## TiSi3C4 (R3m)
PET-OMAD-S (machine-learned potential) results
remark: without LO-TO splitting
highest zone-center phonon frequency: 856 cm⁻¹

## Sr$_2$PtPd$_3$ (No. 166)
HSE06 results
computed band gap: 0.00 eV